DFT results

Task: estimate the B3LYP-D4/C-PCM with no outer waters result for [AsO2(C6H4O2)]³⁻(aq) (trigonal pyramidal, singlet, ligand bound by 1 phenolic O; ligand, in any protonation state: catecholate).
Answer: bond length from As to the phenolic O of the ligand 2.021 Å and As–oxo bond length 1.734 Å